Simulation summary

[RPBE] CuSn2As3 (Cc), (010) surface: adsorption energy of OH by RPBE = -0.07 eV, adsorption energy of OOH by RPBE = 3.35 eV, adsorption energy of OH less that of OOH by RPBE = -3.422 eV
[r2SCAN+rVV10] In3BiTe (P3m1): bulk modulus = 27 GPa
[RPBE] Sc6SiS5 (C2/m): adsorption energy of H by RPBE = 0.25 eV, adsorption energy of O by RPBE = -0.98 eV, adsorption energy of H less that of O by RPBE = 1.23 eV
[DFT (r2SCAN)] monoclinic MgSc8C5 (No. 12): mean surface energy of the equilibrium shape = 1.195 J/m², share of the equilibrium shape on its main form of face = 58 %, flatness of the equilibrium shape = 1.06, elongation of the equilibrium shape = 1.09, sphericity of the equilibrium shape = 0.85, formation energy of a 5 nm particle = -0.407 eV per atom